HSE06 hybrid DFT predicts that CdPbO3 (R-3, No. 148) (at the lattice parameters of CdSnO3) has a calculated E_g^dir of 1.550 eV.
AM05 predicts that CsLi3Br4 (Pm-3m) has a formation energy of -1.5 eV atom⁻¹.